First-principles data

Calculations on a sheet of PdPtSe₂S₂ (uniaxial strain εxx = +1.5%, x ∥ shortest lattice vector) with HSE06@PBE yield a valence band maximum below the vacuum level of 5.98 eV. Calculations on ordered Sn₀.₁₂₅Si₀.₈₇₅C [Pm, monoclinic] ([010]–[001] shear strain: +6.75%) with GGA-PBE yield a theoretical band gap Eg of 1.34 eV. Calculations on SiO2 [P6422] (-1.2% biaxial strain in the (11-20) plane) with GLLB-SC yield a theoretical band gap Eg of 9.77 eV. When unstrained SiO2 (amorphous, fused silica) is measured, the band gap is 8.9 eV. With GGA-PBE, we obtain for ordered W₀.₅Mo₀.₅O₃ [Amm2, orthorhombic] (external pressure of 4.5 GPa) an εs of 343.0. With HSE06@PBE, we obtain for Al₆PAs₃Sb₂ [P3m1, trigonal] (+0.8% biaxial strain parallel to (101̄0)) a theoretical band gap Eg of 0.91 eV. Calculations on Mg₃InGaO₆ [R3m, rhombohedral] with SevenNet-l3i5 (machine-learned potential) yield a formation energy from the elements of -2.24 eV atom⁻¹. Calculations on LaCuTa2O7 [I-4m2] with GGA-PBEsol yield a theoretical band gap Eg of 0.00 eV. Calculations on SrSnO₃ [R3̄m, rhombohedral] (at the lattice parameters of SrTiO₃) with GGA-PBEsol yield an εs of 25.7. When unstrained SrSnO3 (Pnma) is measured, the static permittivity is 12 (ceramic). Calculations on C54 TiSi₂ [Fddd, orthorhombic] (+0.75% biaxial strain parallel to (001)) with WC yield a density of states within about 0.2 eV of the Fermi energy of 0.365 states/eV per atom, an elastic strain energy of 1.685 meV atom⁻¹ and a mean biaxial stress (tension positive) of 2.450 GPa. With r²SCAN, we obtain for ordered Sc₀.₆₂₅Al₀.₃₇₅N [R3̄m, rhombohedral] (external pressure of 12 GPa) an electron band mass of 0.34 m_0. Calculations on LaYTa2O8 [P2] with SevenNet-l3i5 (machine-learned potential) yield a formation energy from the elements of -3.25 eV atom⁻¹. With GGA-PBE, we obtain for AgCu₂Sn [Fm3̄m, cubic] (+3% biaxial strain parallel to (111)) an average volume per atom of 16.9 Å³/atom.